First-principles data

* rhombohedral Cs2PtI6O18 (No. 148), (10-11) surface plane: the study of adsorption in HSE06+D4 (starting from r2SCAN's structures) H2O adsorption energy (HSE06+D4) -0.86 eV